compound  space group  case  theory  remark  net magnetic moment [μB per atom]  expt.
MnCoPdNi intermetallic  Pmm2, orthorhombic  (110) face, thickness t = 8.5 Å  GGA-PBE  -  1.6  -
zinc nickel chromium selenide (ZnNiCr₄Se₈)  F4̄3m, cubic  -  r²SCAN  -  0.9  -
NbMn intermetallic  -  (010)-cut slab, t_film ≈ 11 Å, surface ∥ parent {110}_cubic, outermost Mn → V  LDA  -  0.1  -
(111) L12 AlFe₃ surface  -  thickness t = 6.2 Å  LDA  -  1.8  -
Co₉Cu intermetallic  Amm2, orthorhombic  -  GGA-PBE  -  1.5  -
titanium zirconium niobium oxide (Ti₂ZrNbO₈)  C222, orthorhombic  -  GGA-PBE  -  0.1  -
lutetium iron aluminum oxide (LuFeAlO₄)  Cm, monoclinic  -  GGA-PBE  -  0.6  -
beta-Co  -  -  r²SCAN  -  1.8  saturation moment per atom 1.75 μB (fcc)
(101̄0) hexagonal close-packed Ni surface  -  thickness t = 10.8 Å  GGA-PBE  -  0.6  -
Mn₄S₅O₃  Pm, monoclinic  -  GGA-PBEsol  not the ground state  0.9  -
FeAl intermetallic  -  (110)-cut slab, t ≈ 8 Å, outermost Al atoms replaced with Rh  GGA-PBE  -  1.4  -
Heusler Co2MnGa  Fm-3m  (110) surface, 8.0 Å film  GGA-PBEsol  -  1.1  -
lithium cobalt iron germanide (LiCo₃Fe₃Ge₄)  R3m, rhombohedral  -  GGA-PBEsol  -  0.5  -
MnFe₂CoNi₂ intermetallic  P2/m, monoclinic  -  WC  -  2.0  -
CoCrS₂Br₂  Pmm2, orthorhombic  -  rVV10  -  0.5  -
(112̄0) O3-KCrS₂ surface  -  thickness t = 3.6 Å  GGA-PBE  -  0.8  -